Within WC, Rb₂HgSe (Fm3̄m, cubic) is found to have a ΔEf of -0.7 eV/atom.